First-principles data

crystal  space group  functional  interband ε2 (0.5 eV)  interband ε2 (0.75 eV)  interband ε2 (1 eV)  interband ε2 (1.25 eV)  interband ε2 (1.5 eV)  interband ε2 (2 eV)
La3Pt2Zn2Ge4  Immm  DFT-r2SCAN  42  32  24  19  15  16